Within r2SCAN, Rh2PdSn (I4/mmm) is found to have a density of states within about 0.2 eV of the Fermi level of 1.252 states/eV per atom, a mean Fermi velocity of 2.722 10⁵ m/s, a Drude plasma energy (mean over directions) of 4.870 eV, a Drude plasma energy (in the basal plane) of 4.481 eV, a Drude plasma energy (along c) of 5.567 eV and a resistivity times mean free path, ρλ (mean over directions) of 8.200 10⁻¹⁶ Ω m².
Within PBEsol, HfTiW (Imma) is found to have a density of states within about 0.2 eV of the Fermi level of 1.534 states/eV per atom, a shear modulus (Hill average) of 37.49 GPa, a Young's modulus (Hill average) of 104.6 GPa, a Drude plasma energy (mean over directions) of 3.491 eV, a resistivity times mean free path, ρλ (mean over directions) of 10.77 10⁻¹⁶ Ω m² and a Poisson's ratio (Hill average) of 0.395.
Within vdW-DF-cx, CsCl-type RuAl (under uniaxial strain of -4.5% in the [111] direction) is found to have a density of states within about 0.2 eV of the Fermi level of 0.754 states/eV per atom, a mean Fermi velocity of 5.734 10⁵ m/s, a Drude plasma energy (mean over directions) of 7.951 eV, a Drude plasma energy (in the basal plane) of 7.885 eV, a Drude plasma energy (along c) of 8.079 eV and a resistivity times mean free path, ρλ (mean over directions) of 5.548 10⁻¹⁶ Ω m².
Within LDA, ScZrRhCu (F-43m) (at 3 GPa) is found to have a density of states within about 0.2 eV of the Fermi level of 0.726 states/eV per atom and a mean Fermi velocity of 4.015 10⁵ m/s.
Within SCAN+rVV10, ZrIrAl (P6_3/mmc) is found to have a density of states within about 0.2 eV of the Fermi level of 0.429 states/eV per atom.
Within LDA, LuZr3N4 (Pm-3m) is found to have a density of states within about 0.2 eV of the Fermi level of 0.275 states/eV per atom.
Y2ZrScP2 (Immm) (+1.6% biaxial strain in the (001) plane, other dimensions held) was studied in HSE06, where its density of states within about 0.2 eV of the Fermi level equals 0.828 states/eV per atom, its energy relative to the unstrained cell equals 6.508 meV/atom and its mean in-plane stress, positive in tension equals 3.038 GPa.
HfRh2Ni (P4/mmm) was studied in WC, where its density of states within about 0.2 eV of the Fermi level equals 1.026 states/eV per atom and its mean Fermi velocity equals 3.179 10⁵ m/s.
Within LDA, PtCd2In (P4/mmm) is found to have a density of states within about 0.2 eV of the Fermi level of 0.311 states/eV per atom and a mean Fermi velocity of 10.61 10⁵ m/s.
Within PBEsol, Zr3AgZn2 (P4/mmm) (biaxial ε_∥ = -0.8%, (001) plane) is found to have a density of states within about 0.2 eV of the Fermi level of 0.661 states/eV per atom, an energy relative to the unstrained cell of 0.315 meV/atom and a mean in-plane stress, positive in tension of 0.064 GPa.
Zr2WC2 (R3m) was studied in PBEsol, where its density of states within about 0.2 eV of the Fermi level equals 0.434 states/eV per atom, its shear modulus (Hill average) equals 111.1 GPa, its Young's modulus (Hill average) equals 285.2 GPa, its elastic constant C11 equals 373.7 GPa, its elastic constant C12 equals 115.3 GPa and its elastic constant C13 equals 149.5 GPa.
Within optB88-vdW, MnRh2Al3 (P4/mmm) (biaxial ε_∥ = +0.75%, (001) plane) is found to have a density of states within about 0.2 eV of the Fermi level of 0.367 states/eV per atom, a spin polarisation near the Fermi level of -2.05 % and a largest spin moment on one atom of 2.269 μB.
CoNi3Fe2 (P2/m) was studied in PBEsol, where its density of states within about 0.2 eV of the Fermi level equals 0.751 states/eV per atom, its spin polarisation near the Fermi level equals -53.48 %, its shear modulus (Hill average) equals 108.2 GPa, its Young's modulus (Hill average) equals 279.1 GPa, its largest spin moment on one atom equals 2.610 μB and its Poisson's ratio (Hill average) equals 0.290.
Within PBEsol+SOC, LaMn2SbAs (Cmcm) is found to have a density of states within about 0.2 eV of the Fermi level of 0.685 states/eV per atom, a largest spin moment on one atom of 2.026 μB and a largest orbital moment on one atom, in size of 0.031 μB.
Within BEEF-vdW, TiReSSe3 (P3m1) is found to have a density of states within about 0.2 eV of the Fermi level of 0.647 states/eV per atom, a spin polarisation near the Fermi level of 41.73 % and a largest spin moment on one atom of 0.332 μB.
Within optPBE-vdW, Ta6RuCo (Pm-3) is found to have a density of states within about 0.2 eV of the Fermi level of 0.717 states/eV per atom.
Within PBEsol, Cr2Mn3Al (P4/mmm) (+1.5% biaxial strain in the (001) plane) is found to have a density of states within about 0.2 eV of the Fermi level of 0.726 states/eV per atom, an energy relative to the unstrained cell of 7.932 meV/atom and a mean in-plane stress, positive in tension of 7.464 GPa.
Y2LuAlO (P4/mmm) (at 15 GPa) was studied in LDA, where its density of states within about 0.2 eV of the Fermi level equals 0.476 states/eV per atom.
Within optB86b-vdW, Mg3Rh4Al (P4/mmm) is found to have a density of states within about 0.2 eV of the Fermi level of 0.452 states/eV per atom.
BaCa2Zn (P4/mmm) was studied in LDA, where its density of states within about 0.2 eV of the Fermi level equals 1.113 states/eV per atom and its mean Fermi velocity equals 2.696 10⁵ m/s.
Within HISS+SOC, LaAu2Zn2 (I4/mmm) (uniaxially strained by +1.5% along [001], zero transverse strain) is found to have a density of states within about 0.2 eV of the Fermi level of 0.467 states/eV per atom, an energy relative to the unstrained cell of 1.809 meV/atom and a uniaxial stress, positive in tension of 1.804 GPa.
TiCo2In (Fm-3m) (in the unit cell of HfCo2In) was studied in r2SCAN (remark: doubtful), where its density of states within about 0.2 eV of the Fermi level equals 0.881 states/eV per atom, its mean Fermi velocity equals 2.495 10⁵ m/s, its spin polarisation near the Fermi level equals -34.39 % and its largest spin moment on one atom equals 1.262 μB.
Within HSE12s+SOC, TaNbRu (Fmmm) is found to have a density of states within about 0.2 eV of the Fermi level of 0.714 states/eV per atom.
NbGeP (P4/nmm) was studied in PBEsol, where its density of states within about 0.2 eV of the Fermi level equals 0.271 states/eV per atom, its shear modulus (Hill average) equals 85.17 GPa, its Young's modulus (Hill average) equals 218.5 GPa, its elastic constant C11 equals 299.0 GPa, its elastic constant C12 equals 102.8 GPa and its elastic constant C13 equals 81.45 GPa.
Within LDA, Ca2Pd3Zn (R-3m) is found to have a density of states within about 0.2 eV of the Fermi level of 0.299 states/eV per atom.
SrIn5 (P6/mmm) (strained +3.38% in shear between [11-20] and [0001]) was studied in rev-vdW-DF2, where its density of states within about 0.2 eV of the Fermi level equals 0.495 states/eV per atom.
Ag2CuGeTe4 (I-42m) was studied in LDA, where its density of states within about 0.2 eV of the Fermi level equals 0.452 states/eV per atom.
Within PBEsol, Fe5Ru (C2/m) is found to have a density of states within about 0.2 eV of the Fermi level of 0.919 states/eV per atom, a spin polarisation near the Fermi level of 24.48 %, a shear modulus (Hill average) of 102.3 GPa, a Young's modulus (Hill average) of 265.5 GPa, a largest spin moment on one atom of 2.413 μB and a Poisson's ratio (Hill average) of 0.297.
Within WC, MgPt2 (P-62m) is found to have a density of states within about 0.2 eV of the Fermi level of 0.454 states/eV per atom.
Within MS-B86bl, CaCu2As2 (I4/mmm) is found to have a density of states within about 0.2 eV of the Fermi level of 0.355 states/eV per atom.
ZrWGe (P-62m) (in the unit cell of TiWGe) was studied in r2SCAN, where its density of states within about 0.2 eV of the Fermi level equals 0.822 states/eV per atom.
Gd3AlC (Pm-3m) (-1.2% biaxial strain in the (001) plane) was studied in optB88-vdW+U+SOC, where its density of states within about 0.2 eV of the Fermi level equals 0.513 states/eV per atom, its largest spin moment on one atom equals 6.863 μB and its largest orbital moment on one atom, in size equals 0.006 μB.